Simulation summary

r2SCAN+rVV10, against HSE06's band edges gives the hydrogen interstitial (H_i) in trigonal In3Si4S3 (space group #164) a defect donor level below the conduction band edge of 0.47 eV, an acceptor ionization energy of 1.08 eV, a min(E_T − E_V, E_C − E_T) for the deepest defect level of 0.47 eV and a H⁺ interstitial formation energy at the valence band edge of 0.57 eV. r2SCAN+U gives tetragonal TaMo2O6 (space group #102) an O vacancy formation energy E_vac at the surface of 3.38 eV. r2SCAN gives orthorhombic KBaLaSiO5 (space group #46) a shear modulus of 44 GPa and a Young's modulus of elasticity of 114 GPa. r2SCAN predicts that orthorhombic CdAl2SiP4 (space group #36) has a shear modulus of 45 GPa and a Young's modulus of elasticity of 115 GPa. r2SCAN gives Sr16AcBi8Sc7O48 (space group P-1) a compression modulus of 135 GPa. r2SCAN gives WMn4Ge4 (space group I4/m) a ρ_calc of 7.84 g/cm³, an energy above the convex hull of competing phases of 192 meV/atom, a cohesive energy (E_coh) of 3.99 eV per atom and a density of states at the Fermi energy of 0.64 per eV per atom. HSE06 predicts that hexagonal InGaTeSe (space group #187) has a theoretical lowest direct bandgap of 1.27 eV, a theoretical electronic band gap E_g with SOC included of 1.13 eV, a ρ_calc of 4.94 g/cm³ and an energy above the convex hull of competing phases of 29 meV/atom. G0W0 from r2SCAN gives monoclinic KNa2BiO4 (space group #12) a theoretical QP gap at the G0W0 level of 3.10 eV.